First-principles data

## Be4CdSnS6 (beryllium cadmium tin sulfide) (P2/m)
MS-PBEl results
calculated bandgap energy: 0.00 eV

## BaC2NiO6 (R-3m)
HSE results
remark: not the ground state
calculated bandgap energy: 4.66 eV

## CsNbO3 (P4mm)
GGA-PBEsol results
calculated bandgap energy: 1.61 eV

## Co-Pt-Ni-Al compound CoPtNi2Al4 (I4mm)
HSE results
calculated bandgap energy: 0.00 eV

## Ba-Au-Sn compound BaAuSn (Pnma)
GGA-PBEsol results
calculated bandgap energy: 0.00 eV

## Al6AsGa2N4Sb3 (Cm)
HSE results
calculated bandgap energy: 0.00 eV

## HfSe3TeV (Pm)
HSE06+D3(BJ) results
calculated bandgap energy: 0.00 eV

## Ba6Ni5Se15 (R32)
HSEsol results
remark: doubtful: a missing or small moment may come from starting with too little spin, or none
calculated bandgap energy: 0.00 eV

## P3SSc4 (Cmmm), -0.8% isotropic strain within the (100) plane
GGA-PBEsol results
calculated bandgap energy: 0.00 eV

## FePd (iron palladium) (R-3m)
vdW-DF-cx results
calculated bandgap energy: 0.00 eV

## InGa2S4 (indium gallium sulfide) (Pm)
SCAN+rVV10 results
calculated bandgap energy: 0.00 eV

## NaNbO3 (sodium niobium oxide) (P4mm)
DD-RSH-CAM results
calculated bandgap energy: 4.05 eV
experiment: NaNbO3 (Pbcm): band gap 3.4 eV (photoconductivity)

## Al4Ga2P3Sb3 (P-4m2)
PBEsol+D3 results
calculated bandgap energy: 0.48 eV

## Hf2NbS3Te3 (P3m1)
EV93 results
calculated bandgap energy: 0.00 eV

## Zr-Ru-Co compound Zr5Ru4Co (P4/mmm), under an applied pressure of 3 GPa
LDA results
calculated bandgap energy: 0.00 eV

## CO2 (carbon dioxide) (P42/mnm), under an applied pressure of 4 GPa
HSE06+D3 results
calculated bandgap energy: 8.51 eV